Computed values

| Crystal | Symmetry | Functional | Result |
|---|---|---|---|
| Mg2HfZr3N6 | P63/mmc | DFT (r2SCAN) | transmittance of daylight through a film 200 nm thick 0.00 %; plasmonic quality −ε1/ε2 at 555 nm 0.18; reflectance at 555 nm 45 %; contrast of the reflectance between polarisations at 555 nm 29 points |
| Mg14Ti7O12N9 | P-3m1 | DFT (r2SCAN) | transmittance of daylight through a film 200 nm thick 14 %; reflectance at 555 nm 10 % |